First-principles data

[DFT (PBEsol)] PbGeIn₂F₁₀ (#5): density = 4.899 g/cm³, mean distance to the nearest neighbour = 2.061 Å, lattice constant a = 9.062 Å, lattice constant b = 7.010 Å, lattice constant c = 8.079 Å, β of the conventional cell = 112.5 °
[QSGW] antiperovskite SnCa₃O, +1.5% biaxial strain in the (110) plane: computed smallest direct gap = 0.777 eV